Calculated properties

Compound; Symmetry; Functional; Incompressibility [GPa]
TcAlGe; I4mm, no. 107; r²SCAN; 189
Sr2CaSnO; P4/mmm, no. 123; r²SCAN+rVV10; 54
C10H30N4NiO6; P-1; r²SCAN+rVV10; 15
Cu2InSe3; Cc, no. 9; r²SCAN; 66